Computed values

- CaAuAs(112̄0) surface (space group P6̄m2), film 6.5 angstroms in thickness: HSE06 hybrid DFT (remark: doubtful: it includes the strain energy of another functional's geometry) surface energy per unit area 0.80 J/m2
- CdHg₂SeO₆(100) surface (space group P1̄), film 11.9 angstroms in thickness: r2SCAN+rVV10 surface energy per unit area 0.91 J/m2
- Nb₆Mo(100) surface (space group C2/m), film 5.1 angstroms in thickness: HSE06 hybrid DFT (remark: doubtful: it includes the strain energy of another functional's geometry) surface energy per unit area 2.58 J/m2
- Sr4PbS5 (space group I4/m), (110) surface, 13.3 Å film: OFR2 (remark: doubtful: it includes the strain energy of another functional's geometry) surface energy per unit area 0.73 J/m2